First-principles data

S$_{6}$Se$_{2}$Sn$_{3}$Ti in No. 156, neutral S vacancy (V$_{S}$) (site 4 of 6), 36-atom simulation cell | rVV10 (remark: doubtful: the moment doesn't fit the electron count, so bands are partly filled on this k-mesh) | net spin magnetization integrated over the cell: 1.801 μB | largest local spin magnetic moment μ$_{spin}$: 0.477 μB
Cd$_{5}$SeTe$_{5}$Zn in No. 8, P at the Te position (P$_{Te}$) (site 1 of 5), substitution level 1/15 | PET-OMAD-S+D3(BJ) (machine-learned potential) | energy of substitution: 0.88 eV
ordered In$_{0.8}$Ga$_{0.2}$Te in No. 71 | r2SCAN | heat of formation: -0.35 eV/atom
Cu$_{2}$InIrSc$_{4}$ in No. 166, neutral Ir vacancy (V$_{Ir}$), 32 atoms per supercell, pure elements as reference | r2SCAN+D3(BJ) | formation enthalpy: 3.38 eV
Co$_{3}$Ni$_{3}$Ru (11-20) surface in No. 160, thickness t = 6.3 Å | r2SCAN | magnetic moment per atom: 1.23 Bohr magnetons per atom
In$_{2}$O$_{5}$Sr$_{2}$, (100) thin film, film thickness ~14 Å, plane indexed on the ordered lattice, Ca replacing the outermost Sr atoms | HISS | calculated E$_{g}$: 3.28 eV
B$_{4}$HfIr$_{3}$ in No. 147, neutral Hf vacancy (V$_{Hf}$), 48 atoms per supercell, pure elements as reference | HSE06 (remark: doubtful: it includes the strain energy of another functional's geometry) | formation enthalpy: 2.66 eV
Ta2WMo3N4 in P4mm, (110) surface, 8.5 Å film | PBEsol | near-Fermi-level density of states (DOS, window half-width ≈ 0.2 eV): 0.490 states/eV per atom
AlN in No. 216, Ru at the Al position (Ru$_{Al}$), doped with 6.25% ruthenium | LDA (remark: doubtful: the moment doesn't fit the electron count, so bands are partly filled on this k-mesh) | net spin magnetization integrated over the cell: 0.783 μB | largest local spin magnetic moment μ$_{spin}$: 0.347 μB
WSTe in F-43m, (110) surface, 9.0 Å film | PBEsol | calculated E$_{g}$: 0.00 eV
AgPd$_{3}$ (0001) surface in No. 194, thickness t = 9.1 Å | vdW-DF-cx | work function φ: 5.19 eV
Al$_{2}$Ir$_{2}$NiRu$_{3}$ in No. 123 | PBEsol | volume: 13.1 Å3/atom
HfZrCuSi4, (001) film, about 7 Å thick (on the ordered crystal's own axes) | PBEsol | near-Fermi-level density of states (DOS, window half-width ≈ 0.2 eV): 0.448 states/eV per atom
CaN$_{2}$Si in No. 33, Ge at the N position (Ge$_{N}$) (site 2 of 2), substitution level 1/16 | PBEsol | energy of substitution: 5.36 eV
TaCrGe, (10-10) film, about 12 Å thick (on the ordered crystal's own axes) | HISS (remark: doubtful) | work function φ: 4.36 eV
MoSTe$_{3}$W in No. 8, As at the Te position (As$_{Te}$) (site 1 of 3), substitution level 1/12 | rVV10 (remark: doubtful: it relaxed to a cell whose proportions differ from the given one's by over 8%) | calculated ε(lowest unoccupied) − ε(highest occupied): 0.000 eV